First-principles data

[MACE-MPA-0 (machine-learned potential)] Co2NiIr2Al5 [P1, #1], atomic ordering with P1 symmetry: volume per atom = 12.7 Å3/atom
[DFT-PBEsol] Fe2NiSn3 [Cmmm, #65] (remark: without LO-TO splitting): maximum zone-center phonon frequency (no LO-TO splitting) = 269 cm⁻¹
[SOGGA] Gd2S2Te [P-3m1, #164]: volume per atom = 25.8 Å3/atom
[DFT-HSE06] Cu4B4TeSSe6 [P1, #1] (remark: doubtful: the result may have an error that comes from the set-up or the analysis): mean distance between the Cu site and its first-shell neighbors = 2.465 Å
[DFT-r2SCAN] Li10SiP2Se12 [P4_2mc, #105]: CBM effective mass = 0.48 m₀
[rev-vdW-DF2] Mg3CdSn2Se6 [P4mm, #99]: calculated energy gap = 0.00 eV
[CAM-B3LYP] CaY2O4 [Fd-3m, #227]: volume per atom = 15.9 Å3/atom
[DFT-HSE06] MgCd3O4 [Pmmm, #47], +3% equibiaxial strain in (001): volume per atom = 12.8 Å3/atom